Computed values

monoclinic (P21/c) HfO2 with Al on 12.5% of the cation sites and compensating vacancies on 3.12% of the O sites, with the dopants clustered on neighbouring sites, fully relaxed Hf28Al4O62 supercell by r2SCAN+rVV10 -> ECN(Al) 5.1, mean interatomic distance from Al to its bonded neighbors 1.907 angstrom, ECN(Hf) 6.5, mean interatomic distance from Hf to its bonded neighbors 2.115 angstrom, ECN(O) 3.3, mean interatomic distance from O to its bonded neighbors 2.087 angstrom
h-BN-like Al0.75Sc0.25N with 8.33% La substitution on the cation sublattice, layers constrained to be planar, Al32Sc12La4N48 SQS supercell, one configuration, coherent with wurtzite (0001) at +3% biaxial strain by r2SCAN+rVV10 -> ECN(Al) 3.9, mean interatomic distance from Al to its bonded neighbors 1.922 angstrom, ECN(La) 4.6, mean interatomic distance from La to its bonded neighbors 2.309 angstrom, ECN(Sc) 4.4, mean interatomic distance from Sc to its bonded neighbors 2.089 angstrom